Simulation summary

tetragonal barium manganese tantalum oxide Ba3MnTa4O15 in P4/mbm; DFT (r2SCAN); mean field temperature: 195 K; Curie Weiss temperature: -205 K; magnon bandwidth: 33 meV; fastest magnon speed: 20 km/s
tetragonal lithium strontium osmium oxide Li2SrOs2O7 in I4/mmm; DFT (r2SCAN); mean field temperature: 961 K; Curie Weiss temperature: -834 K; magnon bandwidth: 235 meV; fastest magnon speed: 95 km/s
LiAg3Ru2O6 in C2/m; DFT (r2SCAN); mean field temperature: 297 K; Curie Weiss temperature: 297 K; spin wave stiffness: 152 meV Å²; exchange stiffness: 1.7 pJ/m
hexagonal yttrium manganese indium sulfide Y3MnInS7 in P63; DFT (r2SCAN); mean field temperature: 285 K; Curie Weiss temperature: -294 K; magnon bandwidth: 29 meV; fastest magnon speed: 14 km/s; slowest magnon speed: 0.74 km/s
triclinic lanthanum cobalt rhenium oxide La5CoRe3O16 in P-1; DFT (r2SCAN); mean field temperature: 203 K; Curie Weiss temperature: -195 K [experiment: Curie-Weiss temperature -71 K (pillared perovskite)]
trigonal barium manganese rhodium oxide BaMnRhO6 in P312; DFT (r2SCAN); mean field temperature: 702 K; Curie Weiss temperature: -772 K; magnon bandwidth: 154 meV
Ti6MnTe2 in P-62m; DFT (r2SCAN); mean field temperature: 735 K; Curie Weiss temperature: 735 K; magnon bandwidth: 213 meV; spin wave stiffness: 674 meV Å²; exchange stiffness: 4.9 pJ/m
rhombohedral magnesium scandium titanium sulfide Mg2ScTi3S8 in R-3m; DFT (r2SCAN); mean field temperature: 158 K; Curie Weiss temperature: 149 K
tetragonal strontium copper ruthenium oxide Sr2CuRuO6 in I4/m; DFT (r2SCAN); mean field temperature: 110 K; Curie Weiss temperature: 43 K; magnon bandwidth: 79 meV
tetragonal lanthanum iron ruthenium silicide La2FeRuSi2 in P-4m2; DFT (r2SCAN); mean field temperature: 112 K; Curie Weiss temperature: -154 K; magnon bandwidth: 87 meV; fastest magnon speed: 42 km/s
triclinic yttrium vanadium oxide Y2V2O7 in P-1; DFT (r2SCAN); mean field temperature: 316 K; Curie Weiss temperature: 89 K; magnon bandwidth: 846 meV; spin wave stiffness: 31 meV Å²; exchange stiffness: 0.16 pJ/m
tetragonal intermetallic MoPt9Sn2 in P4/mmm; DFT (r2SCAN); mean field temperature: 300 K; Curie Weiss temperature: 300 K
hexagonal lanthanum manganese aluminum selenide La3MnAlSe7 in P63; DFT (r2SCAN); mean field temperature: 293 K; magnon bandwidth: 30 meV; fastest magnon speed: 15 km/s
orthorhombic radium copper oxide RaCuO2 in Cmcm; DFT (r2SCAN); mean field temperature: 438 K; Curie Weiss temperature: -346 K
triclinic C14H14MnN10 in P-1; DFT (r2SCAN); mean field temperature: 171 K; Curie Weiss temperature: -123 K; magnon bandwidth: 14 meV; fastest magnon speed: 7.5 km/s; slowest magnon speed: 0.03 km/s
tetragonal rubidium copper bromide Rb4Cu3Br10 in I4/mmm; DFT (r2SCAN); mean field temperature: 34 K; Curie Weiss temperature: 34 K
orthorhombic SrMnO2I in Cmcm; DFT (r2SCAN); mean field temperature: 209 K; Curie Weiss temperature: -225 K; magnon bandwidth: 27 meV; fastest magnon speed: 11 km/s
monoclinic SnV(PO4)2 in P21/m; r2SCAN+U; mean field temperature: 12 K
tetragonal intermetallic NbV2Mn3 in P4/mmm; DFT (r2SCAN) (remark: may be wrong, to judge by measurements); mean field temperature: 3580 K; Curie Weiss temperature: -5080 K
orthorhombic intermetallic Cr2Ru5Ir in Amm2; DFT (r2SCAN); mean field temperature: 1420 K; Curie Weiss temperature: 1420 K; magnon bandwidth: 425 meV
hexagonal cesium chromium selenide CsCr3Se3 in P63/m; DFT (r2SCAN); mean field temperature: 899 K; fastest magnon speed: 67 km/s
tetragonal intermetallic Sc5Mg4Cu in P4/mmm; DFT (r2SCAN); mean field temperature: 70 K
hexagonal lanthanum manganese gallium selenide La3MnGaSe7 in P63; DFT (r2SCAN); mean field temperature: 292 K; Curie Weiss temperature: -300 K; magnon bandwidth: 30 meV; fastest magnon speed: 15 km/s
KLiCoO3 in Cmcm; DFT (r2SCAN); mean field temperature: 112 K; Curie Weiss temperature: -122 K; magnon bandwidth: 21 meV; fastest magnon speed: 8.4 km/s
Ba4GdMn3O12 in R-3m; DFT (r2SCAN); mean field temperature: 92 K; Curie Weiss temperature: 24 K; spin wave stiffness: 39 meV Å²; exchange stiffness: 0.50 pJ/m
monoclinic aluminum vanadium oxide AlVO3 in P21/m; DFT (r2SCAN); mean field temperature: 224 K; Curie Weiss temperature: -250 K
crednerite CuMnO2; DFT (r2SCAN); mean field temperature: 165 K; Curie Weiss temperature: -156 K
triclinic magnesium manganese oxide MgMn4O8 in P-1; r2SCAN+U; mean field temperature: 187 K
tetragonal scandium titanium germanide ScTiGe in I4/mmm; DFT (r2SCAN); mean field temperature: 429 K; Curie Weiss temperature: 424 K; spin wave stiffness: 302 meV Å²; exchange stiffness: 3.5 pJ/m
rhombohedral NiTeF2 in R-3m; DFT (r2SCAN); mean field temperature: 13 K; Curie Weiss temperature: 13 K
rhombohedral MnPSe3 in R-3; DFT (r2SCAN); mean field temperature: 144 K
Sc5Ga2Sn in I4/mcm; DFT (r2SCAN); mean field temperature: 33 K